Simulation summary

Formula & Symmetry & Case & Functional & Remark & Result \\
\hline
tetragonal Rh$_2$AgGa$_2$ & P4/mbm & (100) face, 3.5 Å slab & DFT-PBEsol & - & density of states within about 0.2 eV of the Fermi level 0.466 states/eV per atom \\
monoclinic Bi$_3$AsSe$_2$ & C2/c & (010) face, 13.8 Å slab & DFT-HSE06 & - & density of states within about 0.2 eV of the Fermi level 0.371 states/eV per atom \\
rhombohedral Mg$_2$YPd$_4$Al & R$\bar{3}$m & - & rMS-RPBEl & - & density of states within about 0.2 eV of the Fermi level 0.404 states/eV per atom \\
cubic TaNbVW & F$\bar{4}$3m & (110) face, 4.5 Å slab & r²SCAN+SOC & - & density of states within about 0.2 eV of the Fermi level 1.559 states/eV per atom \\
orthorhombic Pd$_3$Ag$_4$ & Immm & (100) face, 4.2 Å slab & DFT-HSE06 & doubtful & density of states within about 0.2 eV of the Fermi level 0.298 states/eV per atom \\
ZrPdSi & P-62m & - & r²SCAN+SOC & - & density of states within about 0.2 eV of the Fermi level 0.402 states/eV per atom \\
tetragonal MnCu$_4$S$_5$ & I$\bar{4}$ & (100) face, 16.2 Å slab & DFT-PBEsol & - & density of states within about 0.2 eV of the Fermi level 0.421 states/eV per atom; spin polarisation near the Fermi level 42.87 %; largest spin moment on one atom 1.691 μB \\
orthorhombic SrPtAuAl$_5$ & Imm2 & (100) face, 10.3 Å slab & r²SCAN+D3(BJ)-ATM & - & density of states within about 0.2 eV of the Fermi level 0.383 states/eV per atom \\